We ran r2SCAN+rVV10 on a shorted capacitor of tetragonal (P4mm) BaTiO3 (001) on SrO-ended SrRuO3(001) and under TiN(001) (17 cation planes thick, ending in TiO2, cubic perovskite SrRuO3 and rock-salt TiN strained to fit the film, abrupt single-domain model, polarized away from the top interface) (remark: not checked against measurements; the top electrode is strained by up to 6.1%) and found that its ε_zz at the film center (relative to bulk at the same in-plane lattice) is -0.1 %.